Computed values

crystal & method & remark & thermodynamic energy threshold E_thr at 0 K [eV] \\
\hline
gas-phase dissociative ionization e⁻ + AlCl(NEt2) → AlCl + NEt2⁺ (rearranged) + 2 e⁻ & B2GP-PLYP-D3(BJ)//ωB97X-D3(BJ) & not checked against measurements & 6.98 \\
gas-phase dissociative ionization e⁻ + Co(MeCp)2 → Co(MeCp) + MeCp⁺ + 2 e⁻ & ωB97M-V//ωB97X-D3(BJ) & not checked against measurements; a ground state's spin is unsure & 11.60 \\
gas-phase dissociative electron attachment e⁻ + Sn(allyl)2 → Sn(allyl)⁻ (rearranged) + allyl & PBE0-D3(BJ)//ωB97X-D3(BJ) & not checked against measurements & 0.99 \\
the gas-phase dissociative ionization e⁻ + GeCl3(NMe2) → GeCl3 + NMe2⁺ + 2 e⁻ & r²SCAN-D4//ωB97X-D3(BJ) & not checked against measurements; a ground state's spin is unsure; the ion is taken intact, though it has a lower isomer & 11.36 \\
gas-phase electron-impact dissociative ionization SiH(OSiH₃) + e⁻ → SiH₃O⁺ (rearranged) + SiH + 2e⁻ & B2GP-PLYP-D3(BJ)//ωB97X-D3(BJ) & not checked against measurements & 11.43 \\
dissociation of an isolated TeO₂Cl₂ molecule into TeO₂Cl and Cl⁻ upon capture of a free electron & PBE0-D3(BJ)//ωB97X-D3(BJ) & not checked against measurements & -1.31 \\
gas-phase dissociative ionization e⁻ + SiMe2(NEt2) → SiMe2⁺ + NEt2 + 2 e⁻ & ωB97M-V//ωB97X-D3(BJ) & not checked against measurements & 10.48 \\
gas-phase dissociative electron attachment e⁻ + FeCp(SiH3)(CO) → FeCp(CO)⁻ + SiH3 & PBE0-D3(BJ)//ωB97X-D3(BJ) & not checked against measurements & 1.33 \\
gas-phase dissociative electron attachment e⁻ + Zr(NH2)2(NMe2) → Zr(NH2)(NMe2)⁻ + NH2 & PBE0-D3(BJ)//ωB97X-D3(BJ) & not checked against measurements & 4.01 \\
F-atom loss on electron ionization of gaseous ClF₃ (products: ClF₂⁺ + F + 2 e⁻) & B2GP-PLYP-D3(BJ)//ωB97X-D3(BJ) & not checked against measurements & 12.72 \\
gas-phase dissociative electron attachment e⁻ + MoO2Cl2(OMe2) → MoOCl2(OMe2)⁻ (as loosely held pieces) + O & r²SCAN-D4//ωB97X-D3(BJ) & not checked against measurements & 4.72 \\
gas-phase dissociative ionization e⁻ + ZnMe(iPr) → Zn(iPr) + CH3⁺ + 2 e⁻ & CCSD(T)//ωB97X-D3(BJ) & not checked against measurements & 12.89 \\
the gas-phase dissociative ionization e⁻ + CH2I2 → CH2I⁺ + I + 2 e⁻ & CCSD(T)//ωB97X-D3(BJ) & - & 10.36 \\
gas-phase dissociative ionization e⁻ + Si(NMe2)2(OH) → Si(NMe2)2⁺ + OH + 2 e⁻ & PBE0-D3(BJ)//ωB97X-D3(BJ) & not checked against measurements & 10.82 \\
gas-phase electron-impact dissociative ionization SiH₃(SH) + e⁻ → H⁺ + SiH₂(SH) + 2e⁻ & r²SCAN-D4//ωB97X-D3(BJ) & not checked against measurements & 17.21 \\
gas-phase dissociative ionization e⁻ + Mo(NtBu)F2 → MoF2⁺ + NtBu + 2 e⁻ & PBE0-D3(BJ)//ωB97X-D3(BJ) & not checked against measurements & 13.55 \\
gas-phase dissociative ionization e⁻ + WCl5(OiPr) → WCl4(OiPr)⁺ + Cl + 2 e⁻ & ωB97M-V//ωB97X-D3(BJ) & not checked against measurements & 10.14 \\
gas-phase dissociative ionization e⁻ + Si(NH2)(NMe2) → Si(NH2) + NMe2⁺ + 2 e⁻ & r²SCAN-D4//ωB97X-D3(BJ) & not checked against measurements; a ground state's spin is unsure; the ion is taken intact, though it has a lower isomer & 12.09 \\
the gas-phase dissociative ionization e⁻ + NiH2 → NiH + H⁺ + 2 e⁻ & B2GP-PLYP-D3(BJ)//ωB97X-D3(BJ) & not checked against measurements; a ground state's spin is unsure; spin-contaminated & 15.78 \\
electron ionization of gaseous BH(NH₂)₂ with neutral loss of BH(NH₂) to leave NH₂⁺ and 2 free electrons & B2GP-PLYP-D3(BJ)//ωB97X-D3(BJ) & not checked against measurements & 16.54 \\
the gas-phase dissociative electron attachment e⁻ + GeCl2(OH)2 → GeCl(OH)2⁻ + Cl & PBE0-D3(BJ)//ωB97X-D3(BJ) & not checked against measurements & 0.97 \\
gas-phase dissociative ionization e⁻ + TiF3(NMe2) → TiF2(NMe2) + F⁺ + 2 e⁻ & ωB97M-V//ωB97X-D3(BJ) & not checked against measurements & 23.15 \\
gas-phase reaction e + Al(NCO) → NCO⁺ + Al + 2e & r²SCAN-D4//ωB97X-D3(BJ) & not checked against measurements & 16.88 \\
gas-phase dissociative ionization e⁻ + Mg(tBu)Cl → MgCl⁺ + tBu + 2 e⁻ & PBE0-D3(BJ)//ωB97X-D3(BJ) & not checked against measurements & 9.66 \\